Simulation summary

At the DD-PBE0 on HSE06 geometries level, the Mg–Nb complex (Mg_Hf–Nb_Hf) in monoclinic HfO2 [P21/c] (charge -2, spin 1/2, about C1 symmetry) shows a sum of Hf atomic spin populations of 0.04 electrons, a sum of Mg atomic spin populations of 0.00 electrons, a sum of Nb atomic spin populations of 0.77 electrons and a sum of O atomic spin populations of 0.19 electrons.